## Sn₃Se₂S₄ [P-1, No. 2], free-standing 2D crystal, number of layers: 2
r2SCAN+D3(BJ) results
ionisation energy: 6.75 eV

## Ba₂CaTaO₆ [C2/m, No. 12]
HSE results
DOS within ~0.2 eV of EF: 0.705 states/eV per atom